{"formula": "PbSSeSn", "sg": "Amm2", "case": "-0.8% uniaxial strain along [100]", "xc": "rev-vdW-DF2", "theoretical smallest direct gap [eV]": 0.663}
{"formula": "HfO2", "sg": "P42/nmc", "case": "+1.5% uniaxial strain along [001]", "xc": "DFT-PBEsol", "remark": "doubtful", "static permittivity": 77.2, "measured": "HfO2 (phase not stated): static permittivity = 25 (gate dielectric)"}
{"formula": "IrAu", "sg": "Pm-3m", "xc": "DFT-PBEsol", "density of states within about 0.2 eV of the Fermi level [states/eV per atom]": 1.578, "mean Fermi velocity [10⁵ m/s]": 3.610, "Drude plasma energy (mean over directions) [eV]": 7.341, "resistivity times mean free path, ρλ (mean over directions) [10⁻¹⁶ Ω m²]": 4.834}
{"formula": "NbO6Sr2Ti", "sg": "P4/mmm", "xc": "DFT (r2SCAN)", "volume [Å³ per atom]": 12.6}
{"formula": "As3Cd4Cu", "sg": "P-6m2", "xc": "DFT-PBEsol", "lattice constant a [Å]": 4.707, "lattice constant c [Å]": 8.792, "density [g/cm³]": 7.263, "mean distance to the nearest neighbour [Å]": 2.728}
{"formula": "Ta", "sg": "Im-3m", "xc": "EAM (force field)", "shear modulus (Hill average) [GPa]": 68.18, "Young's modulus (Hill average) [GPa]": 182.9, "elastic constant C11 [GPa]": 261.0, "elastic constant C12 [GPa]": 158.2, "elastic constant C44 [GPa]": 82.34, "Poisson's ratio (Hill average)": 0.342, "measured": "shear modulus = 68.65 GPa, Young's modulus = 186 GPa (bulk), C11 = 266.32 GPa (bcc), C12 = 157.4 GPa (single crystal, 300 K, adiabatic), C44 = 82.5 GPa (bcc, 298 K), Poisson's ratio = 0.34 (polycrystal, annealed, commercial purity)"}
{"formula": "NiAuAgPb", "sg": "R-3m", "case": "at 5 GPa", "xc": "DFT-PBE", "volume [Å³ per atom]": 17.5}
{"formula": "Mn3S4", "sg": "Fd-3m", "xc": "DFT (LDA)", "remark": "not the ground state; doubtful", "volume [Å³ per atom]": 15.7}
{"formula": "InGaAs2", "sg": "P3m1", "xc": "DFT-PBEsol", "density [g/cm³]": 5.457, "mean distance to the nearest neighbour [Å]": 2.503, "lattice constant a [Å]": 4.142, "lattice constant c [Å]": 6.849, "mean distance from the As site to its 4 nearest neighbours [Å]": 2.549}
{"formula": "SnGeO4", "sg": "Cmmm", "case": "+2.25% shear strain between [100] and [001]", "xc": "GW (G0W0@PBE)", "theoretical smallest direct gap [eV]": 2.656}
{"formula": "hcp Ni", "sg": "P63/mmc", "xc": "DFT-PBE", "bulk modulus [GPa]": 194, "measured": "Ni (fcc, Fm-3m): bulk modulus = 186 GPa"}
{"formula": "HfN2Ta", "sg": "P-6m2", "case": "+0.5% uniaxial strain along [0001]", "xc": "DFT-PBEsol", "lowest optical phonon at the zone centre (negative if imaginary) [cm⁻¹]": 115.7}
{"formula": "CrNiO3", "sg": "R3", "xc": "PET-OMat-S (machine-learned potential)", "remark": "doubtful", "bulk modulus [GPa]": 180}
{"formula": "ordered In0.25Ga0.75Te0.5Se0.5", "sg": "P3m1", "case": "+1% biaxial strain in the (0001) plane", "xc": "PBE+D3(BJ)", "lattice constant a [Å]": 4.037, "lattice constant c [Å]": 16.25, "density [g/cm³]": 5.335, "mean distance to the nearest neighbour [Å]": 2.587, "shortest distance from Ga to its first shell of neighbours [Å]": 2.449, "longest distance from Ga to its first shell of neighbours [Å]": 2.671}
{"formula": "AsGa6P4Sb", "sg": "Pm", "xc": "DFT-PBEsol", "hole mass (harmonic mean over directions) [m_e]": 0.156}
{"formula": "VTaNbC3", "sg": "P-3m1", "case": "P-3m1 order with 33% unlike pairs", "xc": "WC", "remark": "doubtful: it includes the strain energy of another functional's geometry", "energy relative to the P3m1 order [meV/atom]": -0.916}